First-principles data

[ωB97M-V/SMD//B3LYP-D4] H3PO4-facilitated rupture of the Si–N linkage SiF2-NH by H2O in a cyclic SiF2NH(SiH2NH)3 cluster model of silicon nitride under aqueous conditions, microsolvated by 3 extra waters, 1 mol/L etchant, associative route (remark: this method missed its lab check): G(Int7, adduct) − G(separated reactants) at 25 °C = 9.5 kJ/mol, Gibbs energy of the eighth transition state relative to the separated reactants (H transfer, 25 °C) = 14.1 kJ/mol, Gibbs energy of the eighth intermediate relative to the separated reactants (adduct, 25 °C) = -0.9 kJ/mol, Gibbs energy of the ninth transition state relative to the separated reactants (Si-N breaks, 25 °C) = 22.8 kJ/mol, Gibbs energy ΔG of the post-reactive complex relative to the reactants at infinite separation (25 °C) = -37.3 kJ/mol